Pt3Ni4Ge4 [P3m1], Fe substituting for Pt (14-fold site), 1 in 9
functional: GGA-PBEsol
remark: doubtful
total spin moment per cell: 1.556 Bohr magnetons

V2Mo2S5Se3 [P1], indium substituting for molybdenum (next to 3 S and 3 Se), 1 in every 4 substituted
functional: r2SCAN+D3(BJ)
remark: doubtful
total spin moment per cell: 2.195 Bohr magnetons

distrontium stannate [P42/ncm], rhodium substituting for strontium, 1 in every 8 substituted
functional: vdW-DF2
total spin moment per cell: 1 Bohr magnetons
largest on-site spin moment: 0.738 Bohr magnetons

TiTl2FCl4 [P4/mmm], selenium substituting for chlorine, 1 in every 16 substituted
functional: r2SCAN meta-GGA
total spin moment per cell: 3 Bohr magnetons
largest on-site spin moment: 0.738 Bohr magnetons

Ga2MnTa [P4/mmm], neutral helium interstitial, 32-atom supercell
functional: r2SCAN meta-GGA
remark: doubtful
total spin moment per cell: 26.27 Bohr magnetons

NaBa3RuO6 [R-3c], Cs substituting for Ba, 1 in 12
functional: mBEEF
remark: not the ground state
total spin moment per cell: 11 Bohr magnetons
largest on-site spin moment: 1.944 Bohr magnetons

GeSi2 [P63/mmc], neutral vacancy on the germanium sublattice, 36-atom supercell
functional: GAM
remark: doubtful: the moment doesn't fit the electron count, so bands are partly filled on this k-mesh
total spin moment per cell: 0.720 Bohr magnetons
largest on-site spin moment: 0.162 Bohr magnetons

Ti2Cl3I3 [Amm2], lead substituting for titanium, 1 in every 8 substituted
functional: r2SCAN+rVV10
remark: doubtful: the cells may differ in a second way, such as a distortion that only some of them made, so their differences needn't come from the stated change
total spin moment per cell: 6 Bohr magnetons
largest on-site spin moment: 1.013 Bohr magnetons

La2MgO4 [Cmce], copper substituting for magnesium, 1 in every 4 substituted
functional: GGA-PBEsol
total spin moment per cell: 1 Bohr magnetons
largest on-site spin moment: 0.597 Bohr magnetons

hexagonal perovskite Ta4Ba5O15, hydrogen substituting for oxygen (site 3 of 3), 1 in every 15 substituted
functional: optB88-vdW
remark: doubtful
total spin moment per cell: 0.260 Bohr magnetons
largest on-site spin moment: 0.107 Bohr magnetons

FrLuO2 [P63/mmc], neutral Lu vacancy, 32-atom cell
functional: rMS-RPBEl
remark: doubtful: the cell's symmetry or starting geometry may have kept it from a lower structure
total spin moment per cell: 3 Bohr magnetons
largest on-site spin moment: 0.402 Bohr magnetons

LaCoN3 [C2/m], neutral Co vacancy, 30-atom cell
functional: r2SCAN+rVV10
total spin moment per cell: 1 Bohr magnetons
largest on-site spin moment: 1.253 Bohr magnetons